Calculations on SrY3Zn2 [P4/mmm] with DFT (PBEsol) (remark: without LO-TO splitting) yield a highest Γ-point phonon frequency of 147 cm-1.

Calculations on monoclinic PbSiGe2 [C2/m, #12] with DFT (r2SCAN) (remark: without LO-TO splitting) yield a highest Γ-point phonon frequency of 375 cm-1.

Calculations on Y3B2 [R-3m] with r²SCAN+rVV10 yield an atomic volume of 23 Å³/atom.

Calculations on orthorhombic Zr4IrCu [Cmmm, #65] with hybrid DFT (HSE06) yield an E_f of -0.4 eV per atom.

Calculations on hexagonal AsSeCl [P6_3mc, #186] with DFT-LDA yield an atomic volume of 23 Å³/atom.

Calculations on orthorhombic MgCuO2 [Cmme, #67] (+1.5% uniaxial strain parallel to [010]) with DFT (PBEsol) yield an atomic volume of 9 Å³/atom.

With DFT (r2SCAN), we obtain for beta-NbH a dimensionless electron–phonon coupling λel-ph of 0.304 and an electronic mean free path at T = 300 K of 13.81 nm.

With HSE12s, we obtain for RhSn2 [I4/mcm] (+3% biaxial strain in the (110) plane) a theoretical VBM–CBM gap of 0.0 eV. Measurements on unstrained RhSn2 (C16, I4/mcm) find a band gap of 0 eV (a metal, no gap).

With hybrid DFT (HSE06), we obtain for rhombohedral Li4SrSb2 [R-3m, #166] (shear strain of +4.5% between the [1-100] and [0001] directions) an average distance from each atom to its closest neighbor of 2.848 Å, a distance from antimony to the closest atom in its first coordination shell of 2.721 Å and a longest Sb bond length in the first coordination shell of 3.062 Å.

With DFT (r2SCAN), we obtain for rhombohedral Cs5CuSbAs [R3m, #160] an atomic volume of 42 Å³/atom.

Calculations on rhombohedral PdPtH6 [R-3, #148] with PBEsol+DMFT yield a theoretical VBM–CBM gap of 0.0 eV.

Calculations on orthorhombic Rb3CuI2 [Immm, #71] ((001) in-plane biaxial strain of +1%) with DFT (PBEsol) yield an atomic volume of 47 Å³/atom.